The band of the C-O stretch of CO bonded to Ru (the higher in wavenumber of 2 such; one mode per cell) at the reacting site after the step Ru(chd)(CO)3 → Ru(chd)(CO)2* + CO (chd = 1,3-cyclohexadiene) on α-cristobalite SiO2(101) surface with 4.9 single silanol groups per nm² (in-plane cell area of 1.6 nm²) was studied in r²SCAN+rVV10 (remark: not checked against measurements; the product may have lower forms), where its out-of-plane IR intensity per cell equals 90 km/mol.